{"formula": "Ag2CdGeS4", "sg": "I-42m", "xc": "DFT-r2SCAN", "density [g/cc]": 4.77, "energy above the convex hull of competing phases [meV per atom]": 15, "cohesive energy per atom [eV per atom]": 3.25, "experiment": "Ag2CdGeS4 (orthorhombic): density 4.8334 g/cm³ (calculated from X-ray cell)"}
{"formula": "Zn2InPSe2", "sg": "P3m1", "xc": "r²SCAN+rVV10", "density [g/cc]": 5.10, "energy above the convex hull of competing phases [meV per atom]": 19, "cohesive energy per atom [eV per atom]": 3.14}
{"formula": "Re4PS8Br2", "sg": "P-1", "xc": "vdW-DF-cx", "formation energy per atom [eV per atom]": -0.55}
{"formula": "cesium lead antimonide (CsPbSb)", "sg": "P63mc", "case": "temperature: 600, bands: hse06, carriers: holes, doping: 19", "xc": "derived from strained cells' stresses (r²SCAN+rVV10)", "longitudinal sound velocity [km s⁻¹]": 2.5}
{"formula": "intermetallic LiPd2Be15", "sg": "P3m1", "xc": "DFT-r2SCAN", "density [g/cc]": 3.68, "energy above the convex hull of competing phases [meV per atom]": 22, "cohesive energy per atom [eV per atom]": 3.90, "D(EF) [per eV per atom]": 0.15}
{"formula": "praseodymium bismuth palladium selenide (Pr4BiPdSe3)", "sg": "Amm2", "xc": "r²SCAN+rVV10", "remark": "4f moments left out", "total magnetic moment per atom [Bohr magnetons per atom]": 0.00}
{"formula": "niobium vanadium technetium oxide (Nb8V2Tc4O7)", "sg": "P4/mmm", "xc": "Meep, on r²SCAN", "365 nm extinction ratio as a wire-grid polarizer [dB]": 35.9, "wire-grid transmission for the passed polarisation at 365 nm [%]": 64}
{"formula": "iron nitride (FeN)", "sg": "F-43m", "case": "double counting: fixed, bands: r2scan, kelvin: 600, wavelength: 5000", "xc": "r²SCAN+DMFT at 600 K with no U on the anions and a fixed double counting", "remark": "as a metal, which may be false", "energy gap of the paramagnetic phase in the DMFT optical-response calculation [eV]": 0.0, "R(5000 nm) from DMFT [%]": 92, "α(5000 nm) from DMFT [per μm]": 35.5, "∫σ_DMFT(ω)dω/∫σ_band(ω)dω for ħω below 0.5 eV [%]": 90, "DMFT solar absorptance of a flat surface [%]": 32, "T_vis of a 10 nm metal film from DMFT [%]": 24}
{"formula": "Al4BCP", "sg": "Imma", "xc": "DFT-r2SCAN", "total magnetic moment per atom [Bohr magnetons per atom]": 0.00}
{"formula": "B5PS", "sg": "P63mc", "xc": "DFT-r2SCAN", "formation energy per atom [eV per atom]": -0.30}
{"formula": "L12 LaSn3", "xc": "DFT-r2SCAN", "α²F-weighted log-average phonon energy from r2SCAN [meV]": 7.8, "clean-limit London penetration depth (r2SCAN) [nm]": 40, "ξ0 (clean limit, r2SCAN) [nm]": 84, "superconducting gap variation over the Fermi surface (r2SCAN) [%]": 23, "electron–phonon coupling constant times mean square phonon energy in r2SCAN [meV²]": 94}
{"formula": "intermetallic TaPd2(051) surface", "sg": "Immm", "xc": "r²SCAN+rVV10", "surface energy per unit area [J/m2]": 2.69}
{"formula": "Bi7ScMo6O30", "sg": "R-3", "xc": "r²SCAN+U", "K0 [GPa]": 46}
{"formula": "intermetallic Ti6PtPb", "sg": "P-4m2", "xc": "DFT-r2SCAN", "remark": "the magnetic order is undecided", "maximum local magnetic moment [μB]": 0.61, "magnetization [T]": 0.04, "absolute spin polarisation at the Fermi level [%]": 0.00}
{"formula": "MoO3-II", "sg": "P21/m", "xc": "DFT-HSE06", "calculated bandgap [eV]": 3.29, "experiment": "MoO3 (α): band gap 3.0 eV (approximate, reported values vary from 2.7 to 3.2 eV)"}
{"formula": "ScSbO4", "sg": "Pmmm", "xc": "DFT-r2SCAN", "formation energy per atom [eV per atom]": -2.39}
{"formula": "InSbTe", "sg": "Pnma", "case": "temperature: 600, bands: hse06, carriers: electrons, doping: 19", "xc": "phonons at Γ and the response to a field (r²SCAN+rVV10)", "total (electronic + ionic) dielectric constant passed to AMSET": 14.5, "polar phonon effective energy ħω_eff [meV]": 18}
{"formula": "lutetium hafnium sulfide (Lu2HfS5)", "sg": "C2/m", "case": "temperature: 300", "xc": "Boltzmann equation in PET-MAD, on a structure that the potential relaxed and DFT didn't", "MLIP-BTE ⟨κ_lat⟩ at room temperature [W/(m·K)]": 3.80, "lattice thermal conductivity (LTC) along the highest-LTC direction, MLFF-based BTE, 300 K [W/(m·K)]": 6.45, "LTC in the most thermally resistive direction at room temperature from the phonon Boltzmann equation with MLIP force constants [W/(m·K)]": 1.20, "ratio of maximum to minimum directional lattice thermal conductivity at room temperature from the Boltzmann transport equation with a machine learning interatomic potential": 5.35, "directionally averaged lattice thermal conductivity κL of the isotopically pure crystal at room temperature from the phonon BTE with an ML potential [W/(m·K)]": 3.81, "MLIP-predicted mean relative line width of the phonon modes at room temperature from the Peierls-Boltzmann equation [%]": 1.70}
{"formula": "Se5S(011) surface", "sg": "P2/c", "xc": "r²SCAN+rVV10", "surface energy per unit area [J/m2]": 0.17}
{"formula": "In4SeS3", "sg": "Pm", "xc": "r²SCAN+rVV10", "volume [A^3/atom]": 24.4}
{"formula": "Sr6Mg23Bi", "sg": "Fm-3m", "xc": "a learned potential, quasi-harmonic to first order, on a structure that the potential relaxed and DFT didn't", "MLIP-predicted CLTE at room temperature, averaged over the three axes [×10⁻⁶ K⁻¹]": 21.1, "Grüneisen γ (300 K, ML potential)": 1.29, "thermal pressure coefficient αK_T at room temperature (MLIP) [MPa/K]": 1.82, "axial thermal expansivity along a at room temperature using a machine-learned force field [×10⁻⁶ K⁻¹]": 21.1, "linear thermal expansion coefficient along the b axis at room temperature from a machine-learned potential [×10⁻⁶ K⁻¹]": 21.1, "axial thermal expansivity (1/c)(dc/dT) at room temperature from an ML potential [×10⁻⁶ K⁻¹]": 21.1}
{"formula": "chalcopyrite ZnSnP2(103) surface", "sg": "I-42d", "xc": "DFT-r2SCAN", "surface energy per unit area [J/m2]": 0.91}
{"formula": "LuBi3O6", "sg": "R-3", "xc": "DFT-r2SCAN", "formation energy per atom [eV per atom]": -1.86}
{"formula": "Ag2Mg2Fe(AsO4)3", "sg": "C2/c", "xc": "r²SCAN+U", "modulus of rigidity [GPa]": 49, "modulus of elasticity [GPa]": 130}